- Mo3VS8 [P-6m2], biaxially strained by -0.75% in the (0001) plane: rev-vdW-DF2 calculated band gap Eg 0.00 eV
- Sc5Ag4Al [P4/mmm], (100) in-plane biaxial strain of +1.5%, no out-of-plane cell relaxation: PET-OMat-S (machine-learned potential) ΔE vs. the undeformed cell 4.396 meV per atom, average in-plane stress (tensile positive) 2.259 GPa
- Nb2TaV2Al [C2/m], [001]–[010] shear strain: +3%: SOGGA density of states within about 0.2 eV of the Fermi energy 0.941 states/eV per atom, ΔE vs. the undeformed cell 3.325 meV per atom, shearing stress 2.266 GPa
- ordered TiFeRhGa0.5Al0.5 [P-4m2], [100]–[001] shear strain: +4.5%: HISS calculated lowest direct bandgap 1.370 eV, ΔE vs. the undeformed cell 14.02 meV per atom, shearing stress 7.921 GPa
- Hf3Pt2NiSi3 [Imm2]: r2SCAN0 calculated lowest direct bandgap 2.129 eV
- C2H4P4 [Cc], at 3 GPa: rVV10 softest optical mode frequency at q = 0 (negative if unstable) 46.41 cm-1
- Mn3Pt5 [P4/mmm]: DFT-r2SCAN (remark: not the ground state) incompressibility 195 GPa
- HfNbSe3Te [Pm]: HSE03 calculated band gap Eg 0.00 eV
- W5S8 [C2/m]: DFT (LDA) (remark: doubtful: it includes the strain energy of another functional's geometry) formation energy from the elements -0.80 eV atom⁻¹
- BaRhSO6 [P312]: DFT-HSE06 net spin moment 0.11 μB per atom
- ordered BeAg2Si0.5Ge0.5Se4 [Amm2]: LAK me* 0.21 m_0
- RhSbS [Pmn21]: sX-LDA calculated band gap Eg 0.29 eV
- TiPt2S6 [R-3], under 3 GPa: rev-vdW-DF2 (remark: doubtful: the gap is so narrow that the bands may be inverted) mh* (harmonic average over directions) 0.447 m_0
- BaGe2As2 [P4_2mc], [001]–[100] shear strain: +1.5%: DFT-r2SCAN ΔE vs. the undeformed cell 0.603 meV per atom, shearing stress 0.473 GPa
- Cu2Ag [P6_3/mmc]: DFT-PBEsol density of states within about 0.2 eV of the Fermi energy 0.278 states/eV per atom
- WInO4 [Cmmm], under uniaxial strain of -1% in the [010] direction: MACE-MPA-0 (machine-learned potential) (remark: doubtful: it relaxed to a cell whose proportions differ from the given one's by over 8%) ΔE vs. the undeformed cell 0.914 meV per atom, uniaxial stress (+ tensile, − compressive) -2.335 GPa